compound	space group	system	functional	minimum distance from Cr to any other atom [Å]
CrAsS4	C2/m	started as C2/m (form 2)	r²SCAN+rVV10	2.371
monoclinic Nb3Cr	C2/m, #12	-	r2SCAN meta-GGA	2.665